DFT results

Co8Ni (I4/mmm) by HSE06 -> density of states N(E) averaged over approximately EF ± 0.2 eV 0.401 states/eV per atom, spin polarization near the Fermi level -49.57 %, largest atomic spin magnetic moment 2.030 Bohr magnetons
MoNb3C2N2 (P3m1) by LDA -> density of states N(E) averaged over approximately EF ± 0.2 eV 0.326 states/eV per atom
D0a Pt3Nb, biaxial ε∥ = +0.5%, (001) plane by GGA-PBEsol -> density of states N(E) averaged over approximately EF ± 0.2 eV 0.602 states/eV per atom, strain energy per atom 1.064 meV per atom, half-trace of the in-plane stress tensor (compression negative) 2.344 GPa
W2Mn4GeSi (P4/mmm) by BEEF-vdW -> density of states N(E) averaged over approximately EF ± 0.2 eV 0.441 states/eV per atom
GaIn3NAs3 (R3m) by r²SCAN -> density of states N(E) averaged over approximately EF ± 0.2 eV 0.114 states/eV per atom
In8Al (I4/mmm) by rev-vdW-DF2 (remark: doubtful) -> density of states N(E) averaged over approximately EF ± 0.2 eV 0.489 states/eV per atom
TaHf2S5Te (P3m1), biaxial ε∥ = +0.8%, (0001) plane by LDA -> density of states N(E) averaged over approximately EF ± 0.2 eV 0.381 states/eV per atom
Ga2AgRh4Fe (P4/mmm) by SCAN+rVV10 -> density of states N(E) averaged over approximately EF ± 0.2 eV 0.418 states/eV per atom, spin polarization near the Fermi level -24.50 %, largest atomic spin magnetic moment 3.381 Bohr magnetons
VHf2Si2Ge (Cmmm) by r2SCAN+SOC -> density of states N(E) averaged over approximately EF ± 0.2 eV 0.592 states/eV per atom
Ni2CoTa (Amm2) by TM -> density of states N(E) averaged over approximately EF ± 0.2 eV 0.388 states/eV per atom
Hf3TiCu2 (Amm2) by BLYP -> density of states N(E) averaged over approximately EF ± 0.2 eV 0.569 states/eV per atom
delta′-Ti2N (I41/amd), +0.75% biaxial strain in the (110) plane by GGA-PBEsol -> density of states N(E) averaged over approximately EF ± 0.2 eV 0.412 states/eV per atom, strain energy per atom 1.191 meV per atom, half-trace of the in-plane stress tensor (compression negative) 2.211 GPa